Calculated properties

TiS2 (titanium disulfide) (P-3m1, No. 164), neutral O at an interstitial site (O_i), 27-atom cell by PBE+D3(BJ) => near-Fermi-level density of states (DOS, window half-width ≈ 0.4 eV) 0.176 states/eV per atom
HfNbCN (R3m, No. 160), (11-20)-oriented surface, 4.8 Å film by DFT-PBEsol => workfunction 3.4 eV
Ti2CoAuGe2 (Pmn21, No. 31), (100)-oriented surface, 7.6 Å film by DFT-PBEsol (remark: doubtful: the gap is so narrow that the bands may be crossed or inverted) => computed energy gap 0.0 eV
ordered In0.25Ga0.25Al0.5N (I-4, No. 82), (100)-oriented surface, 4.6 Å film by DFT-PBE => electron affinity χ 4.1 eV
ordered PtGe0.5Si0.5 (P21/m, No. 11), (010)-oriented surface, 3.7 Å film by DFT-PBE => average nearest-neighbor distance 2.447 Å, separation of the film's two opposite outermost atomic planes 3.035 Å, minimum interatomic distance 2.407 Å
SnPbGe2Si20 (P1) by DFT-HSE06 (remark: doubtful: it includes the strain energy of another functional's geometry) => E_mix (ref. SnGeSi10 and PbGeSi10, both Cm) -0.085 meV atom⁻¹
Rb3AgCr2O8 (P-3m1, No. 164) by DFT-PBE => computed energy gap 2.5 eV
Pd2Au3 (C2/m), (100) surface, 8.1 Å film by DFT-PBEsol => workfunction 5.1 eV
ordered Al0.25In0.75Sb (P-43m, No. 215) by DFT-r2SCAN => formation energy -0.2 eV/atom
AlB5N6 (P31m, No. 157), neutral N vacancy defect (Vac_N) (site 1 of 3), 36-atom cell by DFT-PBE => total spin moment per cell 1 μ_B, highest spin moment of any atom 0.118 μ_B
Sr3Ca3Nb2O8 (Fmmm) by DFT-PBEsol (remark: doubtful) => near-Fermi-level density of states (DOS, window half-width ≈ 0.4 eV) 0.428 states/eV per atom
WMoC2 (Pmm2) by DFT-PBEsol => near-Fermi-level density of states (DOS, window half-width ≈ 0.4 eV) 0.192 states/eV per atom